First-principles data

## CuAu-I ordered In0.5Ga0.5As [P-4m2], point defect Au_Ga, ordered alloy, lowest-energy configuration for each charge state
HSE06 results
remark: not checked against measurements
relaxation volume (charge -1, Fermi level at the valence band top): 3.7 Å³
relaxation volume (charge -1, Fermi level at the conduction band bottom): -12.9 Å³
slope of the formation energy with tensile biaxial strain in the (001) plane (charge -1, Fermi level at the valence band top): -52 meV/%
slope of the formation energy with tensile strain under uniaxial stress along [100] of the tetragonal cell (charge -1, Fermi level at the valence band top): -25 meV/%